Computed values

Task: estimate the DFT (r2SCAN) result for AlSiTm (Cmcm).
Answer: shear modulus 72 GPa and Young's modulus 175 GPa